Computed values

Crystal & Symmetry & Functional & Remark & Result \\
\hline
rhombohedral CsSeTeY & R3m & MVS & doubtful & hole mass (harmonic mean over directions) 0.541 m_e \\
monoclinic HgPb₂Se₆Sn₃ & C2/m & MN15-L & doubtful: the gap is so narrow that the bands may be inverted & hole mass (harmonic mean over directions) 0.373 m_e \\
tetragonal GeHg₂P₄Si & I4̄ & DFT (PBEsol) & - & hole mass (harmonic mean over directions) 0.135 m_e; shear modulus (Hill average) 40.75 GPa; Young's modulus (Hill average) 104.5 GPa; elastic constant C11 118.1 GPa; elastic constant C12 60.44 GPa \\
monoclinic HfS₄Te & C2/m & rVV10 & - & hole mass (harmonic mean over directions) 0.242 m_e; shear modulus (Hill average) 23.21 GPa; Young's modulus (Hill average) 57.41 GPa; Poisson's ratio (Hill average) 0.237 \\
orthorhombic CaK₂Rb₂Sb₄Sr₃ & Fmm2 & SG4 & doubtful & hole mass (harmonic mean over directions) 0.968 m_e \\
Rb2AuBr & Fm-3m & vdW-DF3-opt2 & - & hole mass (harmonic mean over directions) 0.941 m_e; shear modulus (Hill average) 10.65 GPa; Young's modulus (Hill average) 26.41 GPa; elastic constant C11 33.33 GPa; elastic constant C12 8.78 GPa \\
monoclinic Ga₂S₅ & C2/m & HSE06+D3(BJ) & - & hole mass (harmonic mean over directions) 0.455 m_e; shear modulus (Hill average) 19.07 GPa; Young's modulus (Hill average) 46.40 GPa; highest zone-centre vibration of the computed cell 433.5 cm⁻¹; Poisson's ratio (Hill average) 0.217 \\
monoclinic CaHfO₇Si₂ & C2 & TASK & doubtful & hole mass (harmonic mean over directions) 2.944 m_e \\